Calculated properties

monoclinic H6 N4 Ni1 O4 (C2/m), external pressure of 6 GPa by vdW-DF-cx => average electron effective mass 1.24 m₀